Calculated properties

At the PBEsol level, GaAl2P3 (P3m1) (+0.8% axial strain in the [0001] direction) shows a computed lowest direct bandgap of 2.032 eV.